DFT results

orthorhombic SnNbScB2 (Amm2, #38); r²SCAN; magnetic moment: 0.00 μB/atom
trigonal Tl2S (P31m, #157); r2SCAN+rVV10; magnetic moment: 0.00 μB/atom